Simulation summary

With PBEsol+SOC, we obtain for TaNb2C3 (I4/mmm) a DOS near E_F (about ±0.2 eV) of 0.309 states/eV per atom.